Simulation summary

According to r2SCAN meta-GGA, the point defect Zn_{Cu} in orthorhombic MgPdCuO₄ (magnesium palladium copper oxide) in Imma, orthorhombic (on 1 of 4 sublattice sites) has a substitution energy of -1.68 eV.
At the SCAN+rVV10 level, the point defect Pb_{Al} (14-fold site) in monoclinic Lu-Mn-Al compound LuMn₄Al₈ in C2/m, monoclinic (on 1 of 16 sublattice sites) (remark: doubtful: it includes the strain energy of another functional's geometry) shows a substitution energy of 1.74 eV.
At the r2SCAN+D3(BJ) level, the point defect Bi_{Te} (site 2 of 2) in monoclinic Pt₃SSe₃Te₂ in Cm, monoclinic (on 1 of 12 sublattice sites) shows a substitution energy of 0.09 eV.
At the vdW-DF2 level, Li substituting for Pt in Pt2Si in I4/mmm (1 in 32) (remark: doubtful: it includes the strain energy of another functional's geometry) shows a substitution energy of -0.16 eV.